DFT results

| formula | system | method | remark | result |
|---|---|---|---|---|
| amorphous phase of In-Ga-Zn-O with 1:3:2 cation stoichiometry | O atom (bonded to 1 In and 2 Ga; to 1 In and 3 Ga without the defect; 3.60 Å from the defect) at interstitial H (charge +1; as a hydroxyl; nearest metals Zn at 2.4 Å, Ga at 2.4 Å, In at 2.7 Å, Zn at 3.1 Å and In at 3.1 Å) | r2SCAN meta-GGA | such values missed their lab check; a learned potential made the glass | C_Q(¹⁷O) 4.21 MHz; quadrupole asymmetry parameter η 0.51 |
| amorphous Ga-Zn oxide (Ga:Zn = 1:1) | O atom (bonded to 1 Ga and 3 Zn; to 1 Ga and 2 Zn without the defect; 3.22 Å from the defect) at an O vacancy holding two H (charge +2; as one H on metal and a hydroxyl; the missing O was bonded to 2 Ga and 2 Zn; nearest metals Ga at 1.8 Å, Zn at 2.6 Å, Zn at 2.9 Å, Ga at 3.0 Å and Zn at 3.1 Å) | r2SCAN meta-GGA | such values missed their lab check; a learned potential made the glass; the sign means little, as η is near 1 | C_Q(¹⁷O) 2.86 MHz; quadrupole asymmetry parameter η 0.98 |
| amorphous phase of In-Ga-Zn-O with 1:1:2 cation stoichiometry | O atom (bonded to 2 Ga and 1 Zn; 2.77 Å from the defect) at interstitial H (charge -1; as H on metal; nearest metals Zn at 1.7 Å, In at 1.9 Å, Zn at 2.7 Å, Ga at 2.9 Å and Zn at 3.4 Å) | HSE06 on r²SCAN geometries | such values missed their lab check; a learned potential made the glass; usually not the lowest form at this charge; includes a lasting rearrangement of the glass | C_Q(¹⁷O) 5.95 MHz |
| amorphous InGaZnO₄ generated with a cooling rate of 3 K/ps | O atom (neighbours Zn at 2.00 Å (which has 4 O), In at 2.02 Å (5 O), In at 2.11 Å (6 O); 2.62 Å from the defect) at an O vacancy holding two H (charge 0; as two H on metals; the missing O was bonded to 2 In and 1 Ga; nearest metals Ga at 1.9 Å, In at 2.0 Å, In at 2.5 Å, Zn at 3.1 Å and Ga at 3.4 Å) | HSE06 on r²SCAN geometries | such values missed their lab check; a learned potential made the glass | C_Q(¹⁷O) 6.04 MHz; quadrupole asymmetry parameter η 0.55 |